## Cu adatom on a free-standing 1H-WSe$_2$ monolayer with two neighbouring V_Se2 column vacancies, top and bottom Se missing in each
HSE06+rVV10 on r²SCAN+rVV10 geometries results
remark: the same calculation in r2SCAN+rVV10 missed its lab check
adsorption energy at the most stable site, relative to the isolated atom (positive = bound): 3.18 eV
energy of the transition state for crossing the sheet, with the free atom as zero: -1.95 eV
energy at the most stable site relative to an adatom on the pristine sheet: -2.27 eV
energy of the penetration transition state referenced to the adatom on the pristine sheet: -1.03 eV

## pristine p(2×2)-reconstructed Si(100) with buckled dimers, I atom (in I2Si; bonded to Si, and to Si of the surface; one of 2 alike) of reacted SiI4 (split into I2Si (on Si) and 2 × I (on Si)), coverage = 0.85/nm2
PBEsol ΔSCF on r²SCAN+rVV10 geometries results
remark: its lab check passed, but had no case like this; other products may be lower
iodine 3d5/2 ionisation energy referred to the adsorbate-free surface's vacuum level after calibration against a single measured line: 625.06 eV

## ruthenium (Ru) in P6$_3$/mmc, no. 194, unsupported 0.7-nm-thick nanosheet with (10$\bar{1}$0) faces, made, atomic layers: 6, termination: Ru on both faces, cut 0.78 Å above the adjacent layer, top-face adsorbate: ordered O, 8.7 at./nm², temperature: 300 K, transport direction: [1$\bar{2}$10]
RPBE on rescaled r²SCAN geometries results
remark: not checked against measurements; functionals differ widely on its moments
ballistic-limit G/W (chemical potential shift Δμ = -0.2 eV): 11.1 G₀/nm
ballistic-limit G/W (chemical potential shift Δμ = -0.1 eV): 11.6 G₀/nm
ballistic-limit G/W (chemical potential shift Δμ = +0.1 eV): 13.1 G₀/nm
ballistic-limit G/W (chemical potential shift Δμ = +0.2 eV): 12.3 G₀/nm

## Mg-substituted wurtzite ZnO (50% cation-site substitution), fully relaxed, single Zn$_{24}$Mg$_{24}$O$_{48}$ SQS
LDA results
remark: the same calculation in r2SCAN+rVV10 missed its lab check
ε$_∞$,⊥: 3.68
electronic contribution-only relative permittivity ε$_∞$,33, 3 ∥ c: 3.77

## F solute at the fcc Cu Σ3 (111)[1$\bar{1}$0] STGB (coherent twin), substitutional at Cu site, 3.01 solute atoms/nm²
PBEsol + Landauer transport results
remark: the same calculation in r2SCAN missed its lab check on pure metals' clean boundaries; the solute hardly binds there; the solute's site lies off the boundary plane; may not be converged
added area-specific resistance vs. the undoped boundary: 0.315 fΩ m²
specific resistance: 0.342 fΩ m²
mean reflection coefficient for electrons: 27.6 %
specific Landauer conductance (per unit area): 0.8071 ×10¹⁵ S/m²

## a-SiO$_2$ terminated by OH at an areal density of 4.1 nm⁻², band of the rock of CH3 bonded to C (mixed with the skeletal bend at N bonded to two C and Hf; skeletal bend at Hf bonded to three N and O; the 3rd highest in wavenumber of 3 such; one mode per cell) at the reacting site before the step O-H* + O-Hf(NEtMe)3* → (O)2Hf(NEtMe)2* + HNEtMe (earlier: Hf(NEtMe)4 binds at O-H and loses NEtMe as HNEtMe), cell area 1.5 nm²
PBEsol results
remark: not checked against measurements; one small patch, and a learned potential made the glass
per-cell infrared absorption intensity for light polarized normal to the surface: 1.1 km/mol

## V_O in amorphous In-Ga-Zn-O (In:Ga:Zn = 10:1:1 at. ratio), 177-atom model no. 5
HSE06 (relaxed in HSE06) results
remark: a learned potential made the glass; not checked against measurements
macroscopic migration barrier, highest saddle on the easiest long-range path minus deepest-site energy, q = +2: 1.28 eV

## amorphous InGaZnO_x (In/Ga/Zn molar ratio 4/2/3), O atom (bonded to 2 In, 1 Ga and 1 Zn at 1.89 to 2.32 Å), melt-quench model no. 3, without defects
LAK on r²SCAN geometries results
remark: such values missed their lab check; a learned potential made the glass; the sign means little, as η is near 1
nuclear quadrupole coupling constant C_Q of ¹⁷O: -2.11 MHz

## a-InGaZnO$_4$ (cooling rate 3 K/ps), O atom (bonded to 2 In, 1 Ga and 1 Zn at 1.98 to 2.16 Å), melt-quench model no. 1, without defects
LAK on r²SCAN geometries results
remark: such values missed their lab check; a learned potential made the glass
nuclear quadrupole coupling constant C_Q of ¹⁷O: 1.16 MHz

## amorphous InGaZnO_x (In/Ga/Zn molar ratio 2/1/2), O atom (bonded to 2 In and 1 Zn at 1.87 to 2.11 Å), melt-quench model no. 1, without defects
LAK on r²SCAN geometries results
remark: such values missed their lab check; a learned potential made the glass
nuclear quadrupole coupling constant C_Q of ¹⁷O: 4.32 MHz

## Ta$_3$N$_5$ in non-crystalline form, reaction Ta-N + HF → Ta-F + H-N of one molecule with one Ta-N bond, one bond chosen for a low-lying TS, d(Ta–N) = 2.11 Å, ∠Ta–N–Ta = 91° and 138° from this bond, 7 N on the attacked Ta, 3 Ta on the leaving N
r²SCAN on r²SCAN+rVV10 geometries results
remark: the same calculation in r2SCAN+rVV10 missed its lab check on reaction energies; a learned potential made the glass; other bonds change too; the search is unsure in glasses with a metal; the molecule splits at another bond first; the attacked bond doesn't fully break
overall reaction energy from the free gas molecule and guest-free glass to the product (negative if downhill): -0.70 eV

## trimolybdenum silicide (Mo$_3$Si) in Pm$\bar{3}$n, no. 223, Mo lattice sites left vacant at random, concentration 4% on the molybdenum sublattice, 3.1 per 100 sites overall
PBEsol results
typical Si–Si nearest-neighbor distance: 4.14 angstrom
typical separation of Si from its nearest Mo neighbour: 2.64 angstrom
typical Mo–Mo nearest-neighbor distance: 2.41 angstrom

## β-silicon nitride, Hf dopant on a Si site ($\mathrm{Hf_{Si}}$)
r2SCAN results
d$_{min}$(Hf–N), q = 0: 1.98 angstrom
magnitude of the Hf displacement from its lattice site for defect charge 0: 0.15 angstrom
d$_{min}$(Hf–N), q = -1: 2.00 angstrom
magnitude of the Hf displacement from its lattice site for defect charge -1: 0.31 angstrom
d$_{min}$(Hf–N), q = -2: 2.00 angstrom
magnitude of the Hf displacement from its lattice site for defect charge -2: 0.32 angstrom

## amorphous Al2O3 with 7.2 OH per nm², tetrakis(dimethylamido)molybdenum adsorbed on a full inhibitor layer of acetylacetone (enol) (bound by Hacac + OH* → C5H7O2* + H2O; 3.6 per nm²), less one molecule per cell,, 1.11 nm² cell
transition-state theory on rev-vdW-DF2//r²SCAN+rVV10 results
remark: not checked against measurements; one patch of a glass that a learned potential made; the slab has a lower form; with estimated vibrations
150 °C rate constant for desorption as the intact molecule, as log10(k/s⁻¹): 12.5

## hydrogen-terminated GaN(000$\bar{1}$) surface, reaction GaCH3(g) + H* → GaH(CH3)* (insertion in a surface bond) at a surface N atom, three-quarters of the surface atoms H-terminated, A = 1.05 nm² per cell
transition-state theory on rev-vdW-DF2//r²SCAN+rVV10 results
remark: not checked against measurements
log10 of the reaction rate per free site in s⁻¹ from the gas at 1 Torr and 700 °C: 2.5
log10 of the reaction rate per free site in s⁻¹ from the gas at 1 Torr and 900 °C: 2.5
log10 of the reaction rate per free site in s⁻¹ from the gas at 1 Torr and 1100 °C: 2.6
base-10 logarithm of the rate constant (s⁻¹) at 700 °C, with the adsorbed state as the initial state: 8.0
base-10 logarithm of the rate constant (s⁻¹) at 900 °C, with the adsorbed state as the initial state: 8.9
base-10 logarithm of the rate constant (s⁻¹) at 1100 °C, with the adsorbed state as the initial state: 9.5

## interstitial O$_2$ in a-InGaZnO with In:Ga:Zn = 1:3:6, site bordering a void, geometry at charge 0: spin-triplet O$_2$, both O atoms without metal bonds
HSE06 (relaxed in HSE06) results
remark: a learned potential made the glass; not checked against measurements, and a related check on crystals missed; one site in one model
(0/1-) level's depth below the conduction band minimum: 1.12 eV

## reaction in water in which HO$_2$⁻ oxidizes the Si–Ge bond of Si(OSiH$_3$)$_2$(GeH$_3$)-GeH$_3$ (a molecular model of SiGe underneath its native oxide), stepwise oxidation mechanism, 3 additional explicit waters, etchant concentration 1 mol/L
r²SCAN-D4/SMD//B3LYP-D4 results
remark: this method missed its lab check; the change with temperature is unreliable; rough, as its top isn't a saddle; ωB97M-V's barriers for Ge and SiGe are far above those from measured etch rates
log10 k (Eyring, per bond, k in s⁻¹, 80 °C, 1 M etchant): 6.5

## zinc blende AlN with Zn on 12.5% of the cation sites and Si on 12.5% of the cation sites, stress-free, one quasi-random Al36Zn6Si6N48 cell
LDA results
remark: the same calculation in HSE06 missed its lab check
calculated band gap (counting any defect levels): 2.26 eV

## the gas-phase abstraction WOCl4 + H → WOCl3 + HCl
CCSD(T)//ωB97X-D3(BJ) results
remark: the same calculation in ωB97M-V missed its lab check on transition metals' reaction enthalpies; strong spin-orbit coupling is left out
ΔH$_{rxn}$ at 298 K: -146.9 kJ/mol

## gaseous SiHF2, name: difluorosilyl radical
PBE0-D3(BJ)//ωB97X-D3(BJ) results
remark: not checked against measurements
IE_v: 9.76 eV
vertical EA: 0.98 eV
vertical photodetachment energy of the anion: 2.17 eV

## isolated neutral Ru–Pb atom pair, collision: head-on, energy: CM frame, electronic state: lowest found
scalar-relativistic MP2 results
remark: not checked against measurements; lacks spin-orbit coupling, which matters here; less sure, as one determinant describes the pair poorly
closest-approach distance at 30 eV: 1.520 angstrom

## gas-phase dissociative attachment (e + CoF$_2$(NH$_2$) → NH$_2$⁻ + CoF$_2$)
r²SCAN-D4//ωB97X-D3(BJ) results
remark: not checked against measurements
minimum energy thermochemically required for the reaction at 0 K: 1.62 eV

## formation of SiHCl$_2$* and an adsorbed chlorine atom from SiHCl$_3$* on silicon-terminated C49-type TiSi$_2$(021) (Miller indices for a < c < b)
r²SCAN+rVV10//rev-vdW-DF2 results
remark: the same calculation in rev-vdW-DF2 missed its lab check; a lower path, on which other bonds change too, may exist; the saddle is mainly another motion than the bond's breaking; further bonds break past the saddle
activation energy (E$_a$) relative to the adsorbed reactant state: 0.49 eV
E$_a$,app (from the gas-phase reactant): 0.15 eV

## amorphous InGaZnO_x (In/Ga/Zn molar ratio 2/3/1), Ga atom (bonded to 4 O; 2.55 Å from the defect) at interstitial H (charge +1; as a hydroxyl; nearest metals Ga at 2.6 Å, In at 2.6 Å, Ga at 2.7 Å, In at 2.8 Å and In at 3.0 Å)
HSE06 on r²SCAN geometries results
remark: such values missed their lab check; a learned potential made the glass
⁷¹Ga quadrupolar coupling constant C_Q: -25.6 MHz